tetragonal Rh-Pd-Zn-Al compound RhPdZnAl in P4mm, iron at the rhodium position (FeRh), 1 in 8 / DFT-PBEsol / density of states within about 0.4 eV of the Fermi level: 0.307 states/eV per atom
Pb2CdSnS4 in Pmm2 / AM05 / calculated gap between filled and empty levels: 0.000 eV
tetragonal Sc-Ni-Zn compound Sc5Ni4Zn (110) surface in P4/mmm, 6.7 Å film / hybrid DFT (HSE06) (remark: doubtful: it includes the strain energy of another functional's geometry) / surface energy: 1.4 J/m2
trigonal rubidium magnesium iron hydride Rb2MgFeH6 in P-3m1, neutral vacant hydrogen site (VH), 60-atom cell / PBEsol+DMFT / largest lasting moment of a d shell in the paramagnet: 1.242 μB / largest instantaneous moment of a d shell: 1.722 μB
TaRhNi4 in F-43m, neutral Rh-on-Ni antisite, 24-atom cell / AM05 / density of states within about 0.4 eV of the Fermi level: 1.148 states/eV per atom
orthorhombic ordered AlAs0.2Sb0.8 in Imm2 / MACE-MPA-0 (machine-learned potential) / volume: 28 Å³/atom
hexagonal Mg-Pt-Al compound Mg3Pt3Al2 in P63/mcm / DFT (r2SCAN) / density of states within about 0.4 eV of the Fermi level: 0.346 states/eV per atom
Hf4ZrS4Se6, Sb substituting for Se (site 4 of 6) in a sheet, 16.7% Sb / TASK (remark: doubtful) / work function: 5.7 eV
tetragonal ordered Zr0.2Ti0.8Fe (110) surface in P4/mmm, 6.3 Å film / MACE-MPA-0 (machine-learned potential) / surface energy: 2.2 J/m2
HfTaAg in P4/nmm, (101) surface, 12.8 Å film / PET-OMat-S (machine-learned potential) / surface energy: 1.9 J/m2
orthorhombic TeAsCl in Cmc21 / r²SCAN+D3(BJ) / volume: 27 Å³/atom
triclinic AuAgSrSiTe3Se in P1 / SG4 / volume: 28 Å³/atom
trigonal Co-Al compound CoAl5 in P-3m1 / PBEsol+DMFT / largest lasting moment of a d shell in the paramagnet: 0.361 μB / largest instantaneous moment of a d shell: 1.424 μB / mass enhancement of the quasiparticles: 1.355
tetragonal Zr-Pd-In compound ZrPd5In4 (110) surface in P4/mmm, 9.4 Å film / DFT (r2SCAN) / work function: 4.4 eV
monoclinic cesium potassium osmium oxide Cs2K2OsO4 (010) surface in C2/m, 9.6 Å film / AM05 / net moment: 0.2 μB/atom
monoclinic sulfur trioxide in P21/c, phosphorus at the oxygen position (PO) (site 2 of 3), 1 in 24 / TASK / net spin moment of the cell: 1.006 μB / largest spin moment on one atom: 0.466 μB
tetragonal Ca-Co-In compound CaCo4In6 (001) surface in I-42m, 9.5 Å film / hybrid DFT (HSE06) / work function: 4.4 eV
trigonal CuSrO6I in P312 / PBEsol+DMFT / largest lasting moment of a d shell in the paramagnet: 1.578 μB / largest instantaneous moment of a d shell: 1.669 μB
monoclinic V-Mo compound VMo4 (001) surface in C2/m, 5.3 Å film / HSE03 / calculated band gap: 0.0 eV
monoclinic lanthanum rhodium gallium silicide La3Rh18GaSi11 in C2 / BLYP / density of states within about 0.4 eV of the Fermi level: 0.374 states/eV per atom
hexagonal zirconium gold tin carbide Zr4AuSnC2 in P-6m2, platinum at the gold position (PtAu), 1 in 4 / DFT (r2SCAN) / density of states within about 0.4 eV of the Fermi level: 0.496 states/eV per atom
hexagonal yttrium germanide Y3Ge5 in P-62c, lutetium at the yttrium position (LuY), 1 in 12 / r²SCAN+rVV10 / density of states within about 0.4 eV of the Fermi level: 0.279 states/eV per atom
monoclinic Nb2GeO6 in Cc, tantalum at the niobium position (TaNb) (site 2 of 2), 1 in 8 / r²SCANh / calculated widest gap near the Fermi level: 2.835 eV / calculated gap between filled and empty levels: 2.835 eV
monoclinic zirconium nickel telluride ZrNi2Te3 in P21/m / SevenNet-l3i5 (machine-learned potential) (remark: doubtful: it includes the strain energy of another functional's geometry) / energy of formation: -0.6 eV/atom